1. the reaction CHCCHCHCHC* → CCHCHCHC* + CH* on Ir(111): r2SCAN+rVV10//rev-vdW-DF2 (remark: not checked against measurements) reaction energy for separately adsorbed reactants and products -0.56 eV
2. aluminum-doped Hf0.5Zr0.5O2 in the polar Pca2_1 phase, Al on 12.5% of cation sites with compensating V_O on 3.12% of O sites, (111) thin film under 0% biaxial strain, one quasirandom Hf14Zr14Al4O62 supercell: DFT (PBEsol) (remark: not checked against measurements; a more distorted form of the stress-free polar phase is lower) average high-frequency dielectric constant ε_∞ 5.09
3. N substituting for O at the 180° domain wall on (100) in ferroelectric orthorhombic (Pca2_1) HfO2, same tetragonal distortion in both domains, no polar-layer offset, q = -1, defect at nonpolar parent coordinates (0.25, 0.25, 0.25), 4-coordinate O site, 51 Å² of DW per defect, DW motion without O leaving its cation tetrahedron: LDA on r2SCAN+rVV10 geometries (remark: not checked against measurements; depends on the cell's width) energy barrier for moving the defect-free domain wall over the same wall area 0.316 eV
4. aluminum-doped HfO2 in the polar Pca2_1 phase, Al on 6.25% of cation sites with compensating V_O on 1.56% of O sites, (001) thin film under -2% biaxial strain, one quasirandom Hf30Al2O63 supercell: r2SCAN meta-GGA (remark: not checked against measurements) calculated VBM–CBM gap (counting any defect levels) 4.4 eV
5. amorphous In-Ga-Zn oxide (In:Ga:Zn = 1:2:1), mean spectrum of 32 random O atoms, defect-free, 1 eV broadening, energy scale calibrated to ZnO's measured peak: LAK with a full core hole on r2SCAN geometries (remark: such values missed their lab check; a learned potential made the glass) oxygen K-edge photoabsorption onset (defined by σ reaching 0.25 Mb) 532.09 eV, spectral centroid E_c of the oxygen K-edge absorption in the range 528 to 548 eV 538.57 eV, X-ray energy at which the O K-edge absorption has its only peak 534.3 eV
6. (21-30)-plane 180° domain wall of wz-Zn0.833Mg0.167O, IDB* domain wall, kink-to-kink distance 2½ cells, step carried by the kinks already present, one random site decoration over 216 sites: PBEsol on r2SCAN+rVV10 geometries (remark: not checked against measurements) domain wall formation energy (DWE) 179 mJ/m²
7. amorphous SiO2 with 4.1 Si-CH3 groups/nm², reaction Mo(CO)6 → Mo(CO)5* + CO, 1.45 nm² slab cell, gas phase at 10 Pa: transition-state theory on rev-vdW-DF2//r2SCAN+rVV10 (remark: this method missed its lab check on sticking probabilities; may include the release of crowding strain; one patch of a glass that a learned potential made; the slab may have a lower form) base-10 logarithm of the per-site net rate in s⁻¹ at 150 °C, assuming no competing reactions -10.6, base-10 logarithm of the per-site net rate in s⁻¹ at 250 °C, assuming no competing reactions -8.4, base-10 logarithm of the per-site net rate in s⁻¹ at 350 °C, assuming no competing reactions -6.9, base-10 logarithm of the per-site net rate in s⁻¹ at 450 °C, assuming no competing reactions -5.8
8. bcc Mo(110) roughened by 0.75 monolayer of its own atoms on random lattice sites, mean over 2 configurations, 112 Å² surface unit cell: r2SCAN meta-GGA (remark: not checked against measurements) k∥-conserving fraction of electron reflection 0.38, electron interband reflection coefficient 0.38
9. non-crystalline Si3N4, reaction Si-N + NH3 → Si-NH2 + H-N of one molecule with one Si-N bond, product structure, from one representative bond of length 1.84 Å between the attacked Si (bound to 4 N) and the departing N (bound to 3 Si, at 102° and 118° to the bond): r2SCAN+rVV10 (remark: a learned potential made the glass; other bonds change too) Si(attacked)–N(leaving) distance 3.38 Å, distance of the molecule's nitrogen atom from the attacked silicon atom 1.75 Å, interatomic distance between the reacting molecule's N and the migrating H 2.39 Å, distance d(N–H) between the leaving and transferred atoms 1.04 Å
10. amorphous InGaZnO4 quenched at 3 K/ps, O atom (bonded to 2 In and 1 Ga at 1.82 to 2.16 Å) (the higher in coupling of 2 such), quenched sample no. 2, free of defects: HSE06 on r2SCAN geometries (remark: such values missed their lab check; a learned potential made the glass) ¹⁷O quadrupolar coupling constant C_Q 5.53 MHz
11. gas-phase reaction Ru(iPr-amd)2 + H2O → Ru(OH)(iPr-amd) + HiPr-amd, iPr-amd: N,N'-diisopropylacetamidinato: ωB97M-V//PBE0-D3(BJ) (remark: not checked against measurements; the saddle lies below the separated products; the barrier from the reactants' complex may be much higher) ΔH‡ (298 K), one step, relative to separated reactants 0.8 kJ mol⁻¹, ΔG^‡ at 298 K, 1 bar for one step, referenced to isolated reactants 47 kJ mol⁻¹, ΔG^‡ at 500 K, 1 bar for one step, referenced to isolated reactants 80 kJ mol⁻¹, ΔG^‡ at 700 K, 1 bar for one step, referenced to isolated reactants 113 kJ mol⁻¹
12. gaseous Ru(CO)4(NMe3), name: tetracarbonyl(trimethylamine)ruthenium: ωB97X-D3(BJ) minimum Ru–C distance between central atom and ligand 1.879 Å, largest Ru–C separation between centre and ligand 1.940 Å, Ru–N separation 2.241 Å, narrowest C–Ru–C angle 90 deg, largest ∠C–Ru–C 120 deg, smallest C–Ru–N bond angle 90 deg
13. clean (0001) surface of ruthenium, C atom (in C12H10Mo; bonded to 2 C and Mo, and to 2 Ru of the surface; one of 2 alike) of reacted Mo(C6H6)2 (split into C12H10Mo (on Ru) and 2 × H (on Ru)), adsorption density 0.99 nm⁻²: r2SCAN+rVV10 (remark: other products may be lower) interatomic distance between bonded C atoms 1.43 Å, bond distance R(C–Mo) 2.37 Å, minimum adsorbate–substrate bond length d(C–Ru) 2.02 Å, d_max(C–Ru) to the surface 2.48 Å, perpendicular height above the outermost heavy atom of the adsorbate-free substrate 1.8 Å
14. [Ru(SO4)2(H2O)4]⁻ in aqueous solution, octahedral, doublet, ligand bound by 2 sulfuryl O; ligand, in any protonation state: sulfate: ωB97M-V/SMD//B3LYP-D4 with no outer waters ε_HOMO -9.537 eV, lowest unoccupied molecular orbital (LUMO) energy (state may be diffuse) -0.975 eV, solvation energy ΔE_solv in implicit solvent -398.7 kJ mol⁻¹, μ about the COM 18.98 D
15. w-aluminum nitride, Hg_Al defect, total magnetic moment 2 μB for q = +1 and 1 μB for q = 0: HSE06 hybrid DFT (remark: such barriers missed their lab check, and real ones can be far lower) nonradiative hole capture barrier in the Marcus approximation, charge state 0 before capture 0.00 eV
16. isolated As⁰–Re⁰ atom pair, lowest of the calculated electronic states: scalar-relativistic r2SCAN energy of the second-lowest electron configuration found relative to the lowest at r = 1.5 Å 0.43 eV, energy of the second-lowest electron configuration found relative to the lowest at r = 1.6 Å 0.61 eV, energy of the second-lowest electron configuration found relative to the lowest at r = 1.8 Å 0.71 eV, energy of the second-lowest electron configuration found relative to the lowest at r = 2 Å 0.35 eV, energy of the second-lowest electron configuration found relative to the lowest at r = 2.2 Å 0.05 eV
17. In-Ga-Zn oxide (amorphous, 3:1:2 metal atomic ratio), O atom (bonded to 2 In and 1 Ga; 2.60 Å from the defect) at an O vacancy holding one H (charge -1; as H on metal; the missing O was bonded to 3 In and 1 Zn; nearest metals In at 1.7 Å, In at 2.1 Å, In at 2.5 Å, In at 2.7 Å and Zn at 3.7 Å): r2SCAN meta-GGA (remark: not checked against measurements; a learned potential made the glass; it may ionize in a larger cell; metals trap two of the electrons, and in HSE06 such forms are almost never as stable as charge +1; without the cell's charged background, about 0.2 eV higher per unit of positive charge; with the core hole its sign may differ) initial-state contribution to the O 1s binding energy shift from the average over O atoms in the defect-free film -0.49 eV, change in the atom's initial-state O 1s binding energy on introducing the defect 0.11 eV
18. Ge_2O≡Ge dangling bond near the Ge(001)/GeO2 interface, 0.9 Å into the Ge from interface 1, total charge 0, reaction: Ge-H → bare Ge + H on a nearby anion: HSE06 + transition-state theory with a kT/h prefactor (remark: one path at one site in one model; not checked against measurements) log10 k_f (k_f in s⁻¹, ZPE-corrected) at 125 °C 3.4, log10 k_f (k_f in s⁻¹, ZPE-corrected) at 400 °C 7.5
19. electron-attachment-induced cleavage of vapor-phase CH2F into neutral CHF and the atomic hydrogen anion: CCSD(T)//ωB97X-D3(BJ) (remark: not checked against measurements) E_th (thermochemical, 0 K) 3.27 eV
20. gas-phase reaction SnMe3(NMe2) → SnHMe3 + MeN=CH2: r2SCAN-D4//PBE0-D3(BJ) (remark: not checked against measurements) one-step enthalpic barrier at 298 K 232.5 kJ mol⁻¹
21. amorphous In-Ga-Zn oxide (In:Ga:Zn = 1:3:6), 84 O atoms, defect-free, quenched sample 3: r2SCAN with semicore states (remark: such values missed their lab check; a learned potential made the glass) mean absolute ¹⁷O quadrupolar coupling constant C_Q over all sites 3.79 MHz, average absolute ¹⁷O NQCC (C_Q) across the 42 sites bonded to 3 metal cations 4.85 MHz, average absolute ¹⁷O NQCC (C_Q) across the 42 sites bonded to 4 metal cations 2.72 MHz
22. gas-phase reaction GeH3Ph → GeH3 + Ph: r2SCAN-D4//PBE0-D3(BJ) (remark: not checked against measurements) enthalpy of bond dissociation at 298 K 335.1 kJ mol⁻¹
23. amorphous In-Zn mixed oxide with a molar In-to-Zn ratio of 1:3, O atom (bonded to 4 Zn; 2.72 Å from the defect) at interstitial H (charge -1; as H on metal; nearest metals Zn at 1.7 Å, Zn at 1.7 Å, Zn at 2.5 Å, Zn at 2.7 Å and Zn at 2.8 Å): r2SCAN meta-GGA (remark: not checked against measurements; a learned potential made the glass; usually not the lowest form at this charge; without the cell's charged background, about 0.2 eV higher per unit of positive charge; with the core hole its sign may differ) initial-state contribution to the O 1s binding energy shift from the average over O atoms in the defect-free film -0.54 eV, change in the atom's initial-state O 1s binding energy on introducing the defect -0.07 eV
24. gas-phase dissociative ionization e⁻ + Zr(OiPr)3 → Zr(OiPr)2⁺ + OiPr + 2 e⁻: B2GP-PLYP-D3(BJ)//ωB97X-D3(BJ) (remark: not checked against measurements) E_th (thermochemical, 0 K) 10.83 eV
25. wurtzite AlN co-doped with Ca (8.33% of cation sites) and Si (8.33% of cation sites), zero stress, one Al40Ca4Si4N48 SQS supercell, coherent switching path through the planar layered-hexagonal structure: DFT-LDA (remark: not checked against measurements) energy barrier to polarisation reversal, ΔE_b 204.1 meV per formula unit, end-point energy difference of the switching path (final minus initial) at fixed dopant arrangement 1.9 meV per formula unit, spontaneous polarization P_s (half the switched charge along c) 133.8 μC/cm2
26. electron-attachment-induced OH loss from gas-phase VO(OH)2 giving VO(OH)⁻: r2SCAN-D4//ωB97X-D3(BJ) (remark: not checked against measurements) E_th (thermochemical, 0 K) 3.60 eV
27. transition state of the gas-phase protolysis MoCp(CO)2(NO) + HCl → MoCl(CO)2(NO) + CpH, on the S = 0 spin surface: ωB97X-D3(BJ) magnitude of ν_imag 1164 cm^-1, Hirshfeld partial charge summed over the first reactant's atoms 0.26 e
28. monoclinic gallium(III) oxide, Au_Ga defect, charge +2, on the Ga site with 6 O at 1.94 to 2.07 Å, atom: Ga with 6 O at 1.90 to 2.17 Å, 3.2 Å from the defect: r2SCAN meta-GGA Ga Bader charge q (ground state) 1.99 e, defect-induced change in the Bader charge on gallium -0.01 e
29. fluorinated α-Al2O3(0001) with 15.3 F/nm², reaction Al* + 3 F* + 2 C2H6(g) → Al vacancy + AlF(C2H5)2(g) + 2 HF(g) at a top Al atom (originally bonded to 3 O and 3 F), 1.37 nm^2 surface supercell: RPBE//r2SCAN+rVV10 (remark: r2SCAN+rVV10 missed its lab check on which materials etch) energy change of the overall reaction per etched atom 6.24 eV
30. amorphous Ga-Zn mixed oxide with a molar Ga-to-Zn ratio of 1:1, O atom (bonded to 2 Ga and 2 Zn at 1.84 to 2.18 Å), quenched sample no. 2, free of defects: HSE06 on r2SCAN geometries (remark: such values missed their lab check; a learned potential made the glass) ¹⁷O quadrupolar coupling constant C_Q 3.54 MHz
31. rhodium metal [No. 225], freestanding 0.66 nm thick membrane with (111) surface orientation, made, thickness: 3 atomic layers, top-side adsorbate: ordered Cl at 8 atoms/nm², temperature: 300 K, transport direction: [1-21]: r2SCAN meta-GGA (remark: not checked against measurements; the adsorbed atoms are so close that they probably repel and overlap) G_ball/W 13.8 G₀/nm, ballistic Landauer conductance per cross-sectional area G/A 1.63 ×10¹⁵ S/m², ballistic conductance per unit area relative to bulk 0.705, σ/σ_bulk in the constant relaxation time approximation with τ = τ_bulk 0.477, ballistic conductance ratio G/G_clean (same crystallographic direction) 0.806
32. elementary step Ta(NH3)F2* → Ta(NH2)(HF)F* on the N termination of ε-TaN(10-11): harmonic transition-state theory on r2SCAN+rVV10//rev-vdW-DF2 (remark: the same calculation in rev-vdW-DF2 missed its lab check on barriers; only an estimate, as no saddle converged; further bonds break past the saddle) decadic logarithm of the forward rate coefficient in s⁻¹ at 200 °C -10.0, decadic logarithm of the forward rate coefficient in s⁻¹ at 300 °C -5.9, decadic logarithm of the forward rate coefficient in s⁻¹ at 400 °C -3.1, log10 k_b(300 °C) in s⁻¹, backward reaction 4.2